Calculated properties

DFT (PBE) gives wurtzite AlN(10-10) surface (space group P6_3mc, hexagonal) (10.8 Å film) (remark: doubtful: it includes the strain energy of another functional's geometry) a γ_surf of 2.20 J/m².
vdW-DF-C09 gives the (10-11) surface of hcp Y (space group P63/mmc) (13.6 Å film) a γ_surf of 1.32 J/m².
MACE-MPA-0 (machine-learned potential) gives the (001) surface of MnGe (space group P213) (9.4 Å film) a γ_surf of 1.24 J/m².
SevenNet-l3i5 (machine-learned potential) gives PbSnTe2(11-20) surface (space group R-3m, rhombohedral) (6.9 Å film) a γ_surf of 0.40 J/m².
PET-OMAD-S (machine-learned potential) gives tetragonal WSi2(001) surface (space group I4/mmm, tetragonal) (7.8 Å film) a γ_surf of 2.49 J/m².
MACE-MPA-0 (machine-learned potential) gives LaScO3(10-10) surface (space group P6_3/mmc, hexagonal) (6.5 Å film) a γ_surf of 0.64 J/m².
DFT (PBE) gives Ga2AlBi3(100) surface (space group I-4m2, tetragonal) (4.5 Å film) (remark: doubtful: it includes the strain energy of another functional's geometry) a γ_surf of 0.27 J/m².
r2SCAN meta-GGA predicts that the (110) surface of Ru2FeSn (space group Fm-3m) (6.5 Å film) (remark: doubtful: it includes the strain energy of another functional's geometry) has a γ_surf of 2.02 J/m².
MEAM (force field) predicts that Fe(001) surface (space group Fm-3m, cubic) (11.9 Å film) has a γ_surf of 2.35 J/m². Experimentally, Fe (phase not stated) has a mean surface energy of 2.1 J/m² (generally measured just below melting point).
DFT (PBEsol) predicts that Li4SrP2(10-10) surface (space group R-3m, rhombohedral) (6.1 Å film) has a γ_surf of 1.05 J/m².
SevenNet-l3i5+D3(BJ) (machine-learned potential) gives Al2GeSiO7(010) surface (space group Cm, monoclinic) (3.9 Å film) a γ_surf of 2.33 J/m².
DFT-LDA predicts that In2AlSb3(11-20) surface (space group P3m1, trigonal) (6.7 Å film) has a γ_surf of 0.58 J/m².
DFT (PBE) gives Zr3N2(0001) surface (space group R-3c, rhombohedral) (7.9 Å film) a γ_surf of 2.34 J/m².
SevenNet-l3i5 (machine-learned potential) gives Ni3Sn(0001) surface (space group P6_3/mmc, hexagonal) (10.6 Å film) a γ_surf of 1.29 J/m².
DFT (PBEsol) gives fcc Th(110) surface (7.0 Å film) a γ_surf of 1.40 J/m².
DFT (PBEsol) predicts that InAlO3(100) surface (space group C2/m, monoclinic) (18.9 Å film) has a γ_surf of 0.50 J/m².
DFT (PBE) gives ordered CdS0.5Se0.5(11-20) surface (space group P3m1, trigonal) (4.3 Å film) a γ_surf of 0.22 J/m².
WC gives fcc Ag(111) surface (9.4 Å film) (remark: doubtful: it includes the strain energy of another functional's geometry) a γ_surf of 1.00 J/m². When Ag (Fm-3m) is measured, the mean surface energy is 1.13 J/m² (solid-vapor).
DFT (PBEsol) predicts that TiNbC2(110) surface (space group P4/mmm, tetragonal) (6.6 Å film) has a γ_surf of 1.70 J/m².
vdW-DF-C09 gives the (100) surface of ZrCuSn2 (space group P4/nmm) (6.2 Å film) (remark: doubtful: it includes the strain energy of another functional's geometry) a γ_surf of 1.63 J/m².
vdW-DF-cx gives B1 ZnO(001) surface (6.4 Å film) a γ_surf of 1.20 J/m².
DFT-LDA predicts that the (001) surface of Sc2AlN3 (space group Cmcm) (4.3 Å film) has a γ_surf of 1.33 J/m².
optB86b-vdW gives rutile SnO2(001) surface (space group P4_2/mnm, tetragonal) (6.5 Å film) (remark: doubtful: it includes the strain energy of another functional's geometry) a γ_surf of 2.02 J/m².
DFT (PBE) predicts that CoAl6(001) surface (space group C2/m, monoclinic) (19.0 Å film) has a γ_surf of 0.95 J/m².